| crystal | system | method | remark | energy of molecular adsorption, with negative values meaning bound [eV] |
|---|---|---|---|---|
| W(110) (clean surface) | (tert-butylimido)tris(dimethylamido)tantalum adsorbed on a full inhibitor layer of butanethiol (bound by BuSH → C4H9S* + ½ H2; 6.1 per nm²), less one molecule per cell,, 1.48 nm² supercell | optB88-vdW//r2SCAN+rVV10 | not checked against measurements; the reference layer relaxed to a lower form | -0.97 |